{"formula": "(10-10) LaCl3", "case": "top La atom (originally bonded to 8 Cl) carrying 2 py (py = pyridine), 1.96 nm² slab cell", "xc": "r2SCAN+rVV10", "remark": "a state may be metastable", "net Bader charge on the La atom [e]": 2.19, "Σq_Bader over the ligands [e]": 0.12, "outward relaxation of the La atom [Å]": 0.72, "d_min(La–surface) [Å]": 2.93, "remaining back-bond count of the La atom to the surface": 7}
{"formula": "La on Ti's site in a stack of monoclinic ZrO2(010) between TiN(001) electrodes with 5.5 more O per nm²", "case": "interface 1, first electrode layer from the oxide, 5 nitrogen and 1 oxygen neighbours, N = 9.2×10¹³ cm⁻²", "xc": "LAK", "remark": "one site in one model", "Q_Bader(La) [e]": 1.97}
{"formula": "(0001) LaF3", "case": "top La atom (originally bonded to 9 F) carrying 1 OCH3 (the surface has 1 F fewer), 1.33 nm² slab cell", "xc": "r2SCAN+rVV10", "net Bader charge on the La atom [e]": 2.38, "Σq_Bader over the ligands [e]": -0.72, "outward relaxation of the La atom [Å]": 0.00, "d_min(La–surface) [Å]": 2.41, "remaining back-bond count of the La atom to the surface": 8}
{"formula": "ordered GeSe0.75S0.25", "sg": "P-1, #2", "case": "La replacing Ge (La(Ge)), ordered alloy, 2i site coordinated by 1 S and 2 Se, mean distance 2.53 Å", "xc": "r2SCAN+rVV10", "Bader charge on La for defect charge state q = +1 [e]": 1.82}
{"formula": "3C-SiC", "sg": "F-43m", "case": "La on C's site", "xc": "r2SCAN", "Bader charge on La for defect charge state q = +5 [e]": 1.78, "Bader charge on La for defect charge state q = +4 [e]": 1.57, "Bader charge on La for defect charge state q = +3 [e]": 1.34, "Bader charge on La for defect charge state q = +2 [e]": 1.21, "Bader charge on La for defect charge state q = +1 [e]": 1.07, "Bader charge on La for defect charge state q = 0 [e]": 1.03}
{"formula": "monoclinic As2Se3", "case": "La replacing As (La(As)), 4e site, 3-fold Se coordination, ⟨d⟩ = 2.42 Å", "xc": "r2SCAN+rVV10", "Bader charge on La for defect charge state q = +2 [e]": 1.82, "Bader charge on La for defect charge state q = 0 [e]": 1.80}
{"formula": "rhombohedral BaTiO3", "sg": "R3m, #160", "case": "La replacing Ti (La(Ti))", "xc": "r2SCAN", "Bader charge on La for defect charge state q = -1 [e]": 2.04}
{"formula": "ordered Ga0.125Al0.875N", "sg": "Cm, #8", "case": "La replacing Ga (La(Ga)), alloy with ordered site occupancies", "xc": "r2SCAN", "Bader charge on La for defect charge state q = 0 [e]": 1.79}
{"formula": "wurtzite BeO", "sg": "P6_3mc, #186", "case": "La replacing Be (La(Be))", "xc": "r2SCAN", "remark": "this charge state isn't settled; may be far off, from a poor partition", "Bader charge on La for defect charge state q = 0 [e]": 1.48, "Bader charge on La for defect charge state q = -1 [e]": 1.59, "Bader charge on La for defect charge state q = -2 [e]": 1.06, "Bader charge on La for defect charge state q = -3 [e]": 1.02}